Crystal  Case  Functional  Remark  E_seg at the most stable site vs. the same site type in bulk TiSi2 (negative if bound) [eV]
substitutional Ni on Si sites at the (011) twin boundary in C54 TiSi2  0.88 solute atoms per nm², with a the shortest axis and c the longest  RPBE  not checked against measurements  -0.49